compound; symmetry; theory; V/N [A^3/atom]
Sc₂InGaN₄; Fmmm; PET-OMAD-S (machine-learned potential); 11.1